clean (111) surface of copper in comparison with amorphous SiO2 bearing 4.1 OH per square nanometer, initial uptake of HfI4 after the inhibitor pyridine (100 Pa; a full layer wherever it stays), p_precursor = 10 Pa | transition-state theory on r2SCAN+rVV10 (no better than guessing on published processes) (remark: this method missed its lab check on sticking probabilities; first steps on ideal surfaces, not a film's selectivity; one patch of a glass that a learned potential made; the reference surface relaxed to a lower form; the slab has a lower form; this approach missed its lab check on selectivity; uptake on Cu(111) is rough) | log10 of the uptake rate on Cu(111) over that on SiO2 (350 °C) 0.0